Calculated properties

formula & method & remark & result \\
\hline
one Mo adatom on Mo(110) with substitutional Cu at x = 0.25 in the first atomic layer & r2SCAN+rVV10 & not checked against measurements; the added element's arrangement is assumed & lowest hopping diffusion barrier 0.897 eV; exchange diffusion barrier with a surface atom 1.130 eV \\
F adatom on Cu(110) & RPBE & the same calculation in r2SCAN+rVV10 missed its lab check on barriers & lowest hopping diffusion barrier 0.378 eV \\
Ru adatom on Ir(111) & RPBE & the same calculation in r2SCAN+rVV10 missed its lab check on barriers; functionals disagree on its spin & lowest hopping diffusion barrier 0.278 eV \\
one Pd atom adsorbed on clean p(2×2)-reconstructed Si(100) with asymmetric dimers & DFT (PBEsol) & the same calculation in r2SCAN+rVV10 missed its lab check on barriers & lowest hopping diffusion barrier 0.648 eV; surface migration energy by the hopping mechanism, second easiest direction 0.850 eV \\
single Mo adatom on the Ru(0001) surface whose outermost layer is one-quarter W & RPBE & not checked against measurements; the added element's arrangement is assumed & lowest hopping diffusion barrier 0.828 eV \\
W adatom on Ta(110) & DFT (PBEsol) & the same calculation in r2SCAN+rVV10 missed its lab check on barriers & lowest hopping diffusion barrier 0.786 eV \\
one Cu atom adsorbed on (2×1)-O/W(110) with 1/2 ML O at 3-fold hollow sites & r2SCAN+rVV10 & this method missed its lab check on barriers & lowest hopping diffusion barrier 0.386 eV; surface migration energy by the hopping mechanism, second easiest direction 1.636 eV \\
single nitrogen adatom on a bare AlN(10-10) surface & rev-vdW-DF2 & the same calculation in r2SCAN+rVV10 missed its lab check on barriers; assumes that the spin changes freely along the path & lowest hopping diffusion barrier 1.777 eV \\
O adatom on Ni(111) & r2SCAN+rVV10 & this method missed its lab check on barriers & lowest hopping diffusion barrier 0.615 eV \\
a single Ru adatom on Re(0001) & RPBE & the same calculation in r2SCAN+rVV10 missed its lab check on barriers & lowest hopping diffusion barrier 0.532 eV \\
Ru/Rh(111) (single Ru adatom, 0.25 ML Cl) & DFT (PBEsol) & not checked against measurements; a lower route may have been missed; the adatom is metastable, as it's lower once it enters or rearranges the surface; it may sink or react before it hops; functionals disagree on its spin; the added element's arrangement is assumed & lowest hopping diffusion barrier 0.570 eV \\
a single Ir adatom on bare MgO(100) & rev-vdW-DF2 & the same calculation in r2SCAN+rVV10 missed its lab check on barriers; assumes that the spin changes freely along the path & lowest hopping diffusion barrier 0.810 eV \\
a single Ni adatom on θ-TaN(0001), with a full layer of NH in the places of the next N & r2SCAN+rVV10 & this method missed its lab check on barriers; the slab's magnetism may be an artefact; an idealized termination & lowest hopping diffusion barrier 0.739 eV \\
single arsenic adatom on a bare InAs(110) surface & DFT (PBEsol) & the same calculation in r2SCAN+rVV10 missed its lab check on barriers; probably depends on the cell's size & lowest hopping diffusion barrier 0.312 eV \\
one adsorbed Ru atom on a (0001)-oriented Co substrate compressed by 1.5% along both in-plane directions & r2SCAN+rVV10 & not checked against measurements & lowest hopping diffusion barrier 0.054 eV \\
single Cl adatom on 1L-WSe₂ & HSE06//r2SCAN+rVV10 & the same calculation in r2SCAN+rVV10 missed its lab check on barriers & lowest hopping diffusion barrier 0.230 eV \\